The (110) surface of Zr4TiZn5 (P4/mmm) (6.9 Å film) was studied in r2SCAN+D3(BJ)-ATM, where its electron work function equals 4.14 eV.
Within r²SCAN, the (110) Ca3AgIn2 surface (P4/mmm) (7.8 Å film) is found to have a calculated band gap of 0.00 eV.
As substituting for O (site 1 of 2) in tritin tetroxide (P2_1/c) (1 in 16) was studied in DFT-LDA (remark: doubtful), where its net magnetic moment of the simulation cell (spin only) equals 0.001 μB and its highest spin magnetic moment among all atomic sites equals 0.000 μB.
Na6S2O9 (I4/mmm) was studied in HSE, where its calculated largest gap near EF equals 4.727 eV and its calculated energy separation between the highest filled and lowest empty states equals 4.727 eV.
Within r²SCAN, a neutral vacant Pd site in TiPdNi4 (F-43m) (24-atom cell, from the pure elements) is found to have a formation energy of 2.45 eV.
The (10-10) surface of PtB (P-3m1) (13.3 Å film) was studied in r2SCAN+SOC, where its electronic DOS in a window of about ±0.2 eV centered on the Fermi energy equals 0.206 states/eV per atom.
cubic spinel cadmium indate was studied in optB86b-vdW, where its calculated largest gap near EF equals 0.953 eV and its calculated energy separation between the highest filled and lowest empty states equals 0.953 eV.
Within HSE, Sr substituting for La in LaVNiP2 (I-4m2) (1 in 5) is found to have a substitution energy E_sub of 0.95 eV.
Mn3CoIr2Si6 (C2/m) was studied in r²SCAN, where its density equals 9.445 g cm⁻³, its mean nearest-neighbour distance equals 2.399 Å, its cell parameter a equals 8.070 Å, its b lattice parameter equals 5.636 Å, its lattice parameter c equals 6.300 Å and its cell angle beta (conventional cell) equals 107.6 deg.
Within GGA-PBEsol, Zr substituting for Sc in Sc4TiN4 (I4/m) (1 in 16) is found to have a substitution energy E_sub of 0.17 eV.
La substituting for Ba in BaPtZn (P63/mmc) (1 in 8) was studied in r²SCAN, where its cell parameter a equals 4.434 Å, its lattice parameter c equals 9.024 Å, its average distance from the dopant site to its 12 nearest neighbors equals 3.327 Å and its change in average atomic volume equals -1.813 %.
Within DFT-LDA, the (100) Ti8ZnSb2 surface (C2/m) (13.5 Å film) is found to have an electronic DOS in a window of about ±0.2 eV centered on the Fermi energy of 1.308 states/eV per atom.
Within DFT-LDA, the (110) Y2NiZn surface (P4/mmm) (7.2 Å film) (remark: doubtful: it includes the strain energy of another functional's geometry) is found to have a surface energy per unit area of 1.30 J/m2.
Tl2LiMnH6 (P-3m1) was studied in r2SCAN+SOC, where its electronic DOS in a window of about ±0.4 eV centered on the Fermi energy equals 0.148 states/eV per atom, its highest spin magnetic moment among all atomic sites equals 2.126 μB and its largest magnitude of the atomic orbital moment μL equals 0.018 μB.
A neutral vacant Zr site in ZrInSn (Cmcm) (36-atom cell, from the pure elements) was studied in GAM (remark: doubtful: it includes the strain energy of another functional's geometry), where its formation energy equals 2.37 eV.
The (110) surface of CrIr5 (P4/mmm) (7.6 Å film) was studied in r²SCAN, where its magnetization M equals 0.33 μB per atom.
Within TPSS, a neutral vacant Pb site (site 4 of 4) in Pb7Se6Te (P-1) (28-atom cell, from the pure elements) (remark: doubtful: it includes the strain energy of another functional's geometry) is found to have a formation energy of 2.18 eV.
A neutral native N interstitial in Zr5N5O2 (C2/m) (36-atom cell, from the pure elements) was studied in r²SCAN, where its formation energy equals 2.30 eV.
In substituting for Zr in orthorhombic perovskite strontium zirconate (Pnma) (1 in 8) was studied in r²SCAN, where its substitution energy E_sub equals 8.05 eV.
The (001) surface of MgSe2 (C2/m) (9.7 Å film) was studied in r²SCAN, where its calculated band gap equals 1.24 eV.
Within PBEsol+DMFT, RuRh2Pd (P4/mmm) is found to have a calculated band gap of 0.00 eV.
Within DFT-LDA, the (11-20) ordered MgSe0.5Te0.5 surface (R3m) (6.6 Å film) (remark: doubtful: it includes the strain energy of another functional's geometry) is found to have a surface energy per unit area of 0.48 J/m2.
the (100) La2AlSi surface (P2_1/m) (17.5 Å film) was studied in WC, where its electronic DOS in a window of about ±0.2 eV centered on the Fermi energy equals 1.116 states/eV per atom.
The (11-20) surface of Rh3Co4 (R-3m) (3.9 Å film) was studied in GAM, where its magnetization M equals 1.63 μB per atom.
Zn substituting for Si in CdI2-type silicon disulfide (P-3m1) (1 in 9) was studied in r2SCAN+rVV10 (remark: doubtful: it includes the strain energy of another functional's geometry), where its substitution energy E_sub equals 2.15 eV.
Within BEEF-vdW, a neutral vacant Sc site in Sc6In2N (Fm-3m) (36-atom cell, from the pure elements) (remark: doubtful: it includes the strain energy of another functional's geometry) is found to have a formation energy of 1.56 eV.
Mg substituting for Zn (10-fold site) in ZrCu2Zn10 (P-1) (1 in 20) was studied in GGA-PBEsol, where its electronic DOS in a window of about ±0.4 eV centered on the Fermi energy equals 0.297 states/eV per atom.
LaAg2Al2 (I4/mmm) was studied in r2SCAN+D4, where its electronic DOS in a window of about ±0.2 eV centered on the Fermi energy equals 0.554 states/eV per atom.
Cl substituting for O (4-fold site) in KCrS2O8 (P-3) (1 in 24) was studied in r²SCAN, where its cell parameter a equals 4.815 Å, its lattice parameter c equals 8.491 Å, its ⟨dNN⟩ at the dopant site equals 2.527 Å and its change in average atomic volume equals 7.861 %.
Within r²SCAN, Mg2Cd2Hg4Te7Se (I4mm) is found to have an electronic DOS in a window of about ±0.4 eV centered on the Fermi energy of 0.423 states/eV per atom.
Within r2SCAN+rVV10, the (11-20) SrCaCu2P2 surface (P-3m1) (8.0 Å film) is found to have a surface energy per unit area of 1.25 J/m2.
Within r²SCAN, D019 Ti3In (remark: doubtful: the average over energy may be far from the value at the Fermi level itself, and can even change the other way) is found to have an electronic DOS in a window of about ±0.4 eV centered on the Fermi energy of 1.124 states/eV per atom.